DFT results

Task: estimate the r2SCAN+rVV10 result for SnLiAsF6 (P3, trigonal).
Answer: electrons per atom (filled shells, As 4p) 1.3, band centre from the valence band top (filled shells, As 4p) -5.35 eV, electrons per atom (filled shells, F 2p) 5.6 and band centre from the valence band top (filled shells, F 2p) -4.16 eV

Task: estimate the r2SCAN+rVV10 result for Al2Ba3Sb4 (Pnma, orthorhombic).
Answer: field gradient Vzz (Al) 0.80 ×10²¹ V/m², field gradient's asymmetry (Al) 0.82, quadrupole coupling size (Al) 2.82 MHz and highest NQR line (Al) 0.768 MHz

Task: estimate the DFT (r2SCAN) result for Pd3MgCa2Ge4 (P-4m2, tetragonal).
Answer: field gradient Vzz (Ca) 1.45 ×10²¹ V/m², field gradient's asymmetry (Ca) 0.03, quadrupole coupling size (Ca) 1.43 MHz, highest NQR line (Ca) 0.306 MHz, field gradient Vzz (Mg) -0.13 ×10²¹ V/m² and field gradient's asymmetry (Mg) 0.00

Task: estimate the DFT (r2SCAN) result for Al3TiHf2 (P6_3/mmc, hexagonal).
Answer: unscreened plasma energy of free electrons 2.32 eV, least unscreened plasma energy over polarisations 1.94 eV, lowest plasmon 16.62 eV, plasmonic quality −ε1/ε2 at 633 nm 0.00, sunlight absorbed by an opaque piece 43 % and daylight through a 10 nm film 24 %